## C2GaInSc4Y2 [No. 139]
LDA results
remark: doubtful: it includes the strain energy of another functional's geometry
enthalpy of mixing ΔH_mix from the P4/mmm end members YSc2InC and YSc2GaC: 2.975 meV per atom